DFT results

## Y6MnSi2S14 (P3), (10-10) surface, ending in S over S and Y, from the bulk band edges
DFT (r2SCAN) results
ionisation energy: 5.58 eV

## Sr2HfS4 (Pbam), (111) surface, ending in 2 S over Sr
r²SCAN+rVV10 results
surface formation energy: 0.63 J/m2

## ScNiSn (P-62m, no. 189), (11-21) facet, terminated by 2 Ni, with 2 Sc beneath
DFT (r2SCAN) results
WF: 3.77 eV

## β-Ga2O3, (Ge_Ga + H_i) complex
DFT (r2SCAN) results
association energy (Ge_Ga^{+} + H_i^{+} → (Ge_Ga-H_i)^{2+}, positive = bound): -0.36 eV

## Sr4As2O (I4/mmm), O vacancy
r²SCAN+rVV10 with HSE06 band edges results
remark: further charges may be stable
number of unpaired electrons in the +2 charge state: 0.00
number of unpaired electrons in the +1 charge state: 1
number of unpaired electrons in the 0 charge state: 0.00

## MnIr6Al5 (Cmmm, no. 65), (010) facet, Ir2Al2-terminated, with MnIr2Al beneath
DFT (r2SCAN) results
WF: 5.13 eV

## Sr6TiO8 (Fm-3m, no. 225), Ho_Sr
r²SCAN with HSE06 band edges results
remark: further charges may be stable
PL FWHM (300 K, hole capture, initial charge 0): 0.67 eV

## hexagonal La2O3 (P-3m1), Zr on La's site next to a vacancy of La
hybrid DFT (HSE06) results
remark: the host may rearrange around Zr_La–v_La(0); a level of Zr_La(0) may be missing; the host may rearrange around v_La(0)
association energy (neutral pair from neutral constituents, positive = bound): 4.63 eV